{"formula": "NiFeCo", "sg": "I4mm", "xc": "PBE", "formation energy [eV/atom]": 0.00}
{"formula": "LiTi₃S₆", "sg": "#164", "xc": "LDA", "remark": "doubtful: it includes the strain energy of another functional's geometry", "formation energy [eV/atom]": -1.53}
{"formula": "PbSn", "sg": "#123", "xc": "PBEsol", "formation energy [eV/atom]": 0.13}
{"formula": "Ba₁₀N₅ClBr₄", "sg": "#166", "xc": "AM05", "remark": "doubtful: it includes the strain energy of another functional's geometry", "formation energy [eV/atom]": -1.50}
{"formula": "Ga₂GeSiO₇", "sg": "#8", "xc": "PBE", "remark": "doubtful: it includes the strain energy of another functional's geometry", "formation energy [eV/atom]": -1.92}
{"formula": "PtCu", "sg": "P3m1", "xc": "MS2", "formation energy [eV/atom]": -0.10}
{"formula": "RuCuAl₂", "sg": "#123", "xc": "SevenNet-0 (machine-learned potential)", "formation energy [eV/atom]": -0.56}
{"formula": "MgZnTe₂", "sg": "#156", "xc": "LDA", "formation energy [eV/atom]": -0.59}
{"formula": "Y2PTe2S", "sg": "P-3m1", "xc": "PBE", "formation energy [eV/atom]": -0.85}
{"formula": "BaSnS₂", "sg": "#166", "xc": "PET-OMat-S (machine-learned potential)", "formation energy [eV/atom]": -1.20}
{"formula": "AlB₂Sb₃", "sg": "#156", "xc": "PET-OMAD-S (machine-learned potential)", "remark": "doubtful: it includes the strain energy of another functional's geometry", "formation energy [eV/atom]": 0.53}
{"formula": "Cu₂SeSO₈", "sg": "#38", "xc": "SevenNet-0 (machine-learned potential)", "formation energy [eV/atom]": -0.81}